{"formula": "the gas-phase reaction WOF4(CO) → WOF4 + CO", "xc": "ωB97M(2)//PBE0-D3(BJ)", "remark": "this method missed its lab check", "bond dissociation enthalpy at 298 K [kJ/mol]": 34.6}
{"formula": "gas-phase reaction In(vinyl)Cl2 → InCl2 + vinyl", "xc": "ωB97M(2)//PBE0-D3(BJ)", "remark": "not checked against measurements", "bond dissociation enthalpy at 298 K [kJ/mol]": 297.6}
{"formula": "the gas-phase reaction Hf(NMe2)3(OSiMe3) → Hf(NMe2)3 + OSiMe3", "xc": "ωB97M(2)//PBE0-D3(BJ)", "remark": "not checked against measurements", "bond dissociation enthalpy at 298 K [kJ/mol]": 593.6}
{"formula": "gas-phase reaction AuMe3(N2) → AuMe3 + N2", "xc": "PBE0-D3(BJ)", "remark": "this method missed its lab check", "bond dissociation enthalpy at 298 K [kJ/mol]": 32.3, "reaction entropy at 298 K and 1 bar [J/(mol K)]": 145}
{"formula": "gas-phase reaction Pd(dmamp)2 → Pd(dmamp) + dmamp", "case": "dmamp: 1-dimethylamino-2-methyl-2-propoxo", "xc": "PBE0-D3(BJ)", "remark": "not checked against measurements", "bond dissociation enthalpy at 298 K [kJ/mol]": 381.5, "reaction entropy at 298 K and 1 bar [J/(mol K)]": 257}
{"formula": "gas-phase reaction CuCl(thf) → CuCl + THF", "case": "thf: tetrahydrofuran", "xc": "r2SCAN-D4//PBE0-D3(BJ)", "remark": "this method missed its lab check", "bond dissociation enthalpy at 298 K [kJ/mol]": 151.5}
{"formula": "gas-phase reaction Sn(SiH3)4 → Sn(SiH3)3 + SiH3", "xc": "PBE0-D3(BJ)", "bond dissociation enthalpy at 298 K [kJ/mol]": 261.4, "reaction entropy at 298 K and 1 bar [J/(mol K)]": 174}
{"formula": "gas-phase reaction ZnH(NEtMe) → Zn(NEtMe) + H", "xc": "r2SCAN-D4//PBE0-D3(BJ)", "bond dissociation enthalpy at 298 K [kJ/mol]": 333.6}
{"formula": "gas-phase reaction SbCl → Sb + Cl", "xc": "CCSD(T)//PBE0-D3(BJ)", "bond dissociation enthalpy at 298 K [kJ/mol]": 287.5}
{"formula": "gas-phase reaction Pd(iPr-amd)2 → Pd(iPr-amd) + iPr-amd", "case": "iPr-amd: N,N'-diisopropylacetamidinato", "xc": "PBE0-D3(BJ)", "remark": "not checked against measurements", "bond dissociation enthalpy at 298 K [kJ/mol]": 310.4, "reaction entropy at 298 K and 1 bar [J/(mol K)]": 243}
{"formula": "gas-phase reaction Ru(CO)3(tBu-dad) → Ru(CO)2(tBu-dad) + CO", "case": "tBu-dad: 1,4-di-tert-butyl-1,4-diazabutadiene", "xc": "ωB97M-V//PBE0-D3(BJ)", "remark": "this method missed its lab check; the functionals disagree widely; a ground state's spin is unsure", "bond dissociation enthalpy at 298 K [kJ/mol]": 119.5, "Gibbs energy of reaction at 298 K and 1 bar [kJ/mol]": 70, "Gibbs energy of reaction at 500 K and 1 bar [kJ/mol]": 35, "Gibbs energy of reaction at 700 K and 1 bar [kJ/mol]": 1}
{"formula": "gas-phase reaction GeH2(thf) → GeH2 + THF", "case": "thf: tetrahydrofuran", "xc": "CCSD(T)//PBE0-D3(BJ)", "remark": "not checked against measurements", "bond dissociation enthalpy at 298 K [kJ/mol]": 74.9}
{"formula": "gas-phase reaction HfCpBr3 → HfCpBr2 + Br", "xc": "CCSD(T)//PBE0-D3(BJ)", "remark": "not checked against measurements", "bond dissociation enthalpy at 298 K [kJ/mol]": 421.5}
{"formula": "gas-phase reaction Ru(CO)5 → Ru(CO)4 + CO", "xc": "PBE0-D3(BJ)", "remark": "this method missed its lab check", "bond dissociation enthalpy at 298 K [kJ/mol]": 144.4, "reaction entropy at 298 K and 1 bar [J/(mol K)]": 164}
{"formula": "gas-phase reaction Cu(nacnac) → Cu + nacnac", "case": "nacnac: N,N'-dimethyl-2,4-pentanediiminato", "xc": "PBE0-D3(BJ)", "remark": "not checked against measurements", "bond dissociation enthalpy at 298 K [kJ/mol]": 332.4, "reaction entropy at 298 K and 1 bar [J/(mol K)]": 163}
{"formula": "the gas-phase reaction ZnBr2 → ZnBr + Br", "xc": "PBE0-D3(BJ)", "bond dissociation enthalpy at 298 K [kJ/mol]": 366.6, "reaction entropy at 298 K and 1 bar [J/(mol K)]": 136}
{"formula": "gas-phase reaction Co(dmp)2 → Co(dmp) + dmp", "case": "dmp: 3-dimethylaminopropyl", "xc": "r2SCAN-D4//PBE0-D3(BJ)", "remark": "not checked against measurements; a ground state's spin is unsure", "bond dissociation enthalpy at 298 K [kJ/mol]": 305.0}
{"formula": "gas-phase reaction BHF2 → BF2 + H", "xc": "r2SCAN-D4//PBE0-D3(BJ)", "remark": "not checked against measurements", "bond dissociation enthalpy at 298 K [kJ/mol]": 431.7}
{"formula": "gas-phase reaction Cr(Me-amd)3 → Cr(Me-amd)2 + Me-amd", "case": "Me-amd: N,N'-dimethylacetamidinato", "xc": "ωB97M(2)//PBE0-D3(BJ)", "remark": "not checked against measurements", "bond dissociation enthalpy at 298 K [kJ/mol]": 292.8}
{"formula": "the gas-phase reaction TaMeF4 → TaF4 + Me", "xc": "PBE0-D3(BJ)", "bond dissociation enthalpy at 298 K [kJ/mol]": 284.9, "reaction entropy at 298 K and 1 bar [J/(mol K)]": 153}
{"formula": "the gas-phase reaction Hf(OH)(OMe)3 → Hf(OMe)3 + OH", "xc": "ωB97M(2)//PBE0-D3(BJ)", "remark": "not checked against measurements", "bond dissociation enthalpy at 298 K [kJ/mol]": 534.7}
{"formula": "the gas-phase reaction ZnCl(dmp) → ZnCl + dmp", "case": "dmp: 3-dimethylaminopropyl", "xc": "ωB97M-V//PBE0-D3(BJ)", "remark": "not checked against measurements; unsure, as CCSD(T) disagrees", "bond dissociation enthalpy at 298 K [kJ/mol]": 350.2, "Gibbs energy of reaction at 298 K and 1 bar [kJ/mol]": 294, "Gibbs energy of reaction at 500 K and 1 bar [kJ/mol]": 254, "Gibbs energy of reaction at 700 K and 1 bar [kJ/mol]": 215}
{"formula": "gas-phase reaction Se(OMe)2 → Se(OMe) + OMe", "xc": "PBE0-D3(BJ)", "remark": "not checked against measurements", "bond dissociation enthalpy at 298 K [kJ/mol]": 225.5, "reaction entropy at 298 K and 1 bar [J/(mol K)]": 171}
{"formula": "the gas-phase reaction TiCp2(OH)2 → TiCp2(OH) + OH", "xc": "ωB97M-V//PBE0-D3(BJ)", "remark": "not checked against measurements; unsure, as CCSD(T) disagrees", "bond dissociation enthalpy at 298 K [kJ/mol]": 307.7, "Gibbs energy of reaction at 298 K and 1 bar [kJ/mol]": 256, "Gibbs energy of reaction at 500 K and 1 bar [kJ/mol]": 221, "Gibbs energy of reaction at 700 K and 1 bar [kJ/mol]": 186}